DFT results

Compound & Space group & Case & Method & Remark & Result \\
\hline
BaSr2Ti3O9 & No. 164 & - & mBJ & - & mh* (harmonic average over directions) 1.365 m0 \\
Pt3CdO6 & No. 65 & cell parameters taken from Pt3ZnO6 & PBEsol & doubtful & mh* (harmonic average over directions) 0.798 m0 \\
Cs4TlNbBr12 & No. 166 & - & SCAN & doubtful & mh* (harmonic average over directions) 1.694 m0 \\
LiBiO3 & No. 167 & - & AM05 & doubtful & mh* (harmonic average over directions) 2.787 m0 \\
beta-NaS & No. 194 & ε_biax = +3% in the (11-20) plane & SCAN & doubtful & mh* (harmonic average over directions) 1.002 m0 \\
rocksalt CsCl & No. 225 & - & PBEsol & doubtful & mh* (harmonic average over directions) 1.797 m0 \\
ordered Ge0.3Si0.7 & No. 8 & ε_biax = -1% in the (100) plane & GFN1-xTB (tight binding) & - & mh* (harmonic average over directions) 0.234 m0; total energy per atom referenced to zero strain 2.247 meV per atom; mean in-plane normal stress in the tension-positive convention -1.608 GPa \\
α-quartz SiO2 & - & ε_biax = +0.75% in the (0001) plane & r2SCAN & doubtful & mh* (harmonic average over directions) 3.485 m0 \\
ordered Cd0.25Zn0.75Se & No. 215 & ε_biax = -0.8% in the (001) plane & PBEsol & - & mh* (harmonic average over directions) 0.204 m0; total energy per atom referenced to zero strain 0.732 meV per atom; mean in-plane normal stress in the tension-positive convention -0.554 GPa \\
Sr2TiHfO6 & I4/m & - & PBE & doubtful & mh* (harmonic average over directions) 1.854 m0 \\
Na2TaO3 & No. 12 & - & optB86b-vdW & - & mh* (harmonic average over directions) 1.625 m0 \\
B1 RbBr & - & - & WC & - & mh* (harmonic average over directions) 1.398 m0 \\
Ba2AlNbO6 & No. 123 & - & r2SCAN & doubtful & mh* (harmonic average over directions) 1.387 m0 \\
ordered AlSb0.25As0.75 & No. 215 & - & SCAN & - & mh* (harmonic average over directions) 0.230 m0; isotropic shear modulus μ (Hill approximation) 41.32 GPa; Young's modulus E in the Hill approximation 103.8 GPa; second-order elastic constant C11 108.8 GPa; second-order elastic constant C12 51.70 GPa \\
ordered In0.5GaAl0.5O3 & No. 146 & ε_biax = +3% in the (0001) plane & PBE & doubtful & mh* (harmonic average over directions) 1.706 m0 \\
cubic CsGeI3 & Pm-3m & - & LDA & - & mh* (harmonic average over directions) 0.054 m0 \\